Calculated properties

Within HSE06+D3, GaAuO₂ (space group R-3m) is found to have a calculated band gap of 1.11 eV.